hexagonal CdBr2(0001) [4H polytype]/tetragonal PdSe(100) junction by r2SCAN+rVV10 => work of separation W_sep 0.280 J/m2, minimum distance across the interface d_min 3.05 Å, interfacial dipole shift -0.271 eV
Pnma LaYO3(100) on Fm-3m Xe(110), fit 2 by r2SCAN+rVV10 with HSE06 band edges => VBM of LaYO3 relative to Xe 2.11 eV, CBM of LaYO3 relative to Xe 1.49 eV
cubic YP(100)/orthorhombic BaPdS2(010) junction by r2SCAN+rVV10 => minimum distance across the interface d_min 2.92 Å, interfacial dipole shift 0.923 eV
Pnma Ir2Si(100) on Pnnm In4Se3(100) by r2SCAN+rVV10 => minimum distance across the interface d_min 2.44 Å, interfacial dipole shift 0.888 eV